Simulation summary

Formula	Space group	System	Method	Mean density of states in a window of roughly ±0.2 eV centred on E_F [states/eV per atom]
Li1 Mg1	P4/mmm	constrained to the LiBi lattice	PW91	0.445
As2 Mg1 Tl2	R-3m	-	DFT-PBEsol	0.339